Simulation summary

wurtzite AlN (P63mc), interstitial Al, charge 0, spin 1/2, about Cs symmetry, nucleus: N with 5 Al at 1.94 to 2.12 Å, 3.82 Å from the atom with the most spin, mean of 2 alike; DFT-HSE06; net p spin on the atom (in its PAW sphere): 0.010 electrons
dissociative electron attachment to gas-phase RuO2F2 yielding F⁻ and RuO2F; PBE0-D3(BJ)//ωB97X-D3(BJ) (remark: not checked against measurements); thermochemical threshold energy at 0 K: -0.16 eV
amorphous In-Ga-Zn oxide (In:Ga:Zn = 1:3:6), O atom (bonded to 1 Ga and 3 Zn; 3.05 Å from the defect) at interstitial H (charge -1; as H on metal; nearest metals Ga at 1.6 Å, In at 2.4 Å, Zn at 2.9 Å, Ga at 2.9 Å and Ga at 3.0 Å); DFT-r2SCAN (remark: such values missed their lab check; a learned potential made the glass; usually not the lowest form at this charge); quadrupole coupling C_Q of ¹⁷O: -2.32 MHz; field-gradient asymmetry η: 0.80
post-reaction complex of the ligand exchange Ga(C2H5)3 + Si2H6 → GaH(C2H5)2 + CH3CH2SiH2SiH3 in the gas phase, singlet; PW6B95-D3(BJ)//ωB97X-D3(BJ) (remark: not checked against measurements); enthalpy at 298 K relative to the separated reactants: -38.6 kJ/mol
the reaction Co(tmeda)Cl2* + AlH3* → Co(tmeda)Cl* + AlH3Cl* on Al/Co-terminated CoAl(110), tmeda: tetramethylethylenediamine; harmonic transition-state theory on r2SCAN+rVV10//rev-vdW-DF2 (remark: the same calculation in rev-vdW-DF2 missed its lab check on barriers; the energy of spin polarization is rev-vdW-DF2's; may be too high, as its change with spin is borrowed; only an estimate, as no saddle converged; the slab's lower magnetic state isn't used; further bonds break past the saddle); log10 of the forward rate constant in s⁻¹ (200 °C, per site at unit coverages): 11.1; log10 of the forward rate constant in s⁻¹ (300 °C, per site at unit coverages): 11.3; log10 of the forward rate constant in s⁻¹ (400 °C, per site at unit coverages): 11.5; log10 of the backward rate constant in s⁻¹ (300 °C, per site at unit coverages): 4.9
halite-type GaN with scandium replacing 29.2% of the host cations, stress-free, one quasi-random Ga34Sc14N48 cell; HSE06 on r2SCAN+rVV10 geometries (remark: the same calculation in r2SCAN+rVV10 missed its lab check); energy relative to the wurtzite phase: 473.7 meV per formula unit
AlCl adsorbed on Al/Sc-terminated Al3Sc(111); rev-vdW-DF2 (remark: this method missed its lab check); adsorption energy (negative if bound): -2.00 eV; formation energy (against Al(s), HCl(g) and H2(g)): -1.61 eV
amorphous WO3 with 4.1 OH per nm² (a model of tungsten's native oxide), butanethiol adsorbed, 1.46 nm² cell; r2SCAN+rVV10 (remark: not checked against measurements; one patch of a glass that a learned potential made); molecular adsorption energy (negative if bound): -0.89 eV
adsorbed Al(CH2CHCH2)I2 on Al/Rh-terminated RhAl(110); r2SCAN+rVV10//rev-vdW-DF2 (remark: the same calculation in rev-vdW-DF2 missed its lab check on binding energies; some starts fell apart, so it may be short-lived); harmonic free energy of adsorption at 10 Pa (200 °C): -2.36 eV; harmonic free energy of adsorption at 10 Pa (300 °C): -2.05 eV; harmonic free energy of adsorption at 10 Pa (400 °C): -1.75 eV
CH3CH2O* → CH3CHO* + H* on Mo(110); RPBE//rev-vdW-DF2; activation barrier from the adsorbed reactant: 0.93 eV
Cu3Ba2P4 (Ibam), r2SCAN structure, axes c < a < b; PBEsol + Boltzmann transport with a constant relaxation time (remark: the same calculation in r2SCAN missed its lab check on Hall coefficients for a constant mean free path); ordinary weak-field Hall coefficient at 295 K (negative if electron-like) (field along a): 7.01 ×10⁻¹⁰ m³/C; ordinary weak-field Hall coefficient at 295 K (negative if electron-like) (field along b): 9.58 ×10⁻¹⁰ m³/C; ordinary weak-field Hall coefficient at 295 K (negative if electron-like) (field along c): 9.45 ×10⁻¹⁰ m³/C; ordinary weak-field Hall coefficient at 295 K (negative if electron-like) (averaged over directions): 8.68 ×10⁻¹⁰ m³/C
Cu atom dissolved interstitially in amorphous WO3, charge +1, mean over cells' lowest sites; DFT-r2SCAN (remark: a learned potential made the glass); Bader charge of Cu: 1.04 e; net spin moment: 0 μB
pseudomorphic Pb on Nb(100), 3 monolayers; r2SCAN+rVV10; work function: 3.86 eV; shortest distance from the first layer to substrate Nb: 3.05 Å; Bader charge per atom of the first layer: -0.34 e; magnitude of the top layer's Hirshfeld spin moment per atom: 0.00 μB
wurtzite GaN (P63mc), Mg on Ga's site next to interstitial H, charge 0; DFT-r2SCAN; Bader charge of N (one atom 0.6 Å from the defect's centre): -1.64 e; Bader charge of Ga (mean over 3 atoms 2.2 Å from the defect's centre): 1.60 e; Bader charge of N (mean over 3 atoms 3.0 Å from the defect's centre): -1.73 e; Bader charge of N (mean over 4 atoms 3.4 Å from the defect's centre): -1.62 e; Bader charge of Ga (mean over 3 atoms 4.0 Å from the defect's centre): 1.61 e; Bader charge of Ga (one atom 4.6 Å from the defect's centre): 1.61 e
cyclo[C(CH2CH2)CHCHCHCH]* + * → cyclo[C(CHCH2)CHCHCHCH]* + H* over Ru(10-11); harmonic transition-state theory on optB88-vdW//rev-vdW-DF2 (remark: the same calculation in rev-vdW-DF2 missed its lab check on barriers); log10 of the forward rate constant in s⁻¹ (200 °C): 11.2; log10 of the forward rate constant in s⁻¹ (300 °C): 11.5; log10 of the forward rate constant in s⁻¹ (400 °C): 11.8; log10 of the backward rate constant in s⁻¹ (300 °C, per site at unit coverages): 4.1
pair of neutral Mg and Ag atoms in vacuum, lowest electronic state found, head-on collision, by centre-of-mass energy; scalar-relativistic MP2 (remark: not checked against measurements); distance of closest approach (at 1 eV): 1.919 Å; distance of closest approach (at 3 eV): 1.759 Å; distance of closest approach (at 10 eV): 1.511 Å; distance of closest approach (at 30 eV): 1.262 Å; distance of closest approach (at 100 eV): 0.997 Å; distance of closest approach (at 300 eV): 0.747 Å
bixbyite In2O3 (Ia-3), S on O's site, net spin 0 μB at charge +2 and 1 μB at charge +1; DFT-HSE06 (remark: one charge is never the lowest (negative U); such values missed their lab check); relaxation energy (charge +2, from the geometry of charge +1): 2.38 eV; Huang Rhys factor (charge +2, from the geometry of charge +1): 51; effective phonon energy (charge +2, along the +2/+1 configuration coordinate): 45 meV; effective phonon energy (charge +1, along the +2/+1 configuration coordinate): 23 meV
conversion of MoF5* and H* into MoF4* and HF* over the silicon-terminated (10-11) facet of hexagonal MoSi2; rev-vdW-DF2 (remark: the surface itself rearranges); Mo-F distance in the transition state (breaking bond): 3.39 Å; F-H distance in the transition state (forming bond): 1.11 Å; magnitude of the transition state's imaginary frequency (rigid slab): 641 cm-1; net Bader charge on the adsorbate in the transition state: -1.60 e; zero-point correction to the forward barrier: -0.08 eV
TiN (Fm-3m), vacancy-mediated Zn diffusion, on N's site, paired with a vacancy of N; PBEsol on r2SCAN geometries (remark: the same calculation in r2SCAN missed its lab check); activation energy of diffusion at a fixed vacancy concentration: 2.74 eV
host O atom near the interface of a-Al2O3 on a-InGa3Zn2O8, 0.8 Å into the amorphous InGa3Zn2O8 from interface 2, total charge +1, reaction: O-H → H on another O, sought towards the channel's middle; r2SCAN + harmonic transition-state theory (remark: one path at one site in one model; an end point may not be fully relaxed; a higher saddle may be missing; only H's modes are counted; no tunnelling; not checked against measurements); kinetic isotope effect on the reverse rate, hydrogen over deuterium (at 125 °C): 1.4; kinetic isotope effect on the reverse rate, hydrogen over deuterium (at 400 °C): 1.3
gaseous CH3CH2CH2CH2CH2CH2CH2CH2S; ωB97M-V//ωB97X-D3(BJ) (remark: not checked against measurements); adiabatic electron affinity: 1.96 eV
pre-reactive complex for gas-phase ligand exchange between RhCl(PF3)2 and SiH2Cl2 to form RhH(PF3)2 and SiHCl3, singlet; PBE0-D3(BJ)//ωB97X-D3(BJ) (remark: not checked against measurements); enthalpy at 298 K relative to the separated reactants: -88.8 kJ/mol
monoclinic ZrO2, H-C pair (H_i–C_O), charge -1, at a 4-fold site of O, C1 symmetry, atom: the defect's H, with 1 C and 3 Zr as neighbours; DFT-r2SCAN (remark: the structure may be metastable in r2SCAN); single-atom (Einstein) wavenumber (stiffest axis, with all other atoms held): 2869 cm-1; single-atom (Einstein) wavenumber (middle axis, with all other atoms held): 998 cm-1; single-atom (Einstein) wavenumber (softest axis, with all other atoms held): 633 cm-1
an O vacancy holding one H in amorphous In-Ga-Zn oxide (In:Ga:Zn = 2:1:3), charge 0, with H bonded to Zn at 1.70 Å, In at 2.02 Å, In at 2.32 Å, and 2.72 Å from the nearest O; DFT-r2SCAN (remark: a learned potential made the glass); Bader charge of H: -0.45 e